Computed values

Task: estimate the DFT-PBE result for the Fe2CuNi(110) surface in P4/mmm (7.1 Å film).
Answer: average DOS within approximately ±0.2 eV of the Fermi level 0.815 states/eV per atom, spin polarization near the Fermi level -57.77 % and highest spin moment of any atom 2.881 μ_B

Task: estimate the DFT-r2SCAN result for the (101) surface of KNi2S2 in I4/mmm (3.7 Å film).
Answer: average DOS within approximately ±0.2 eV of the Fermi level 0.309 states/eV per atom, spin polarization near the Fermi level 5.55 % and highest spin moment of any atom 0.375 μ_B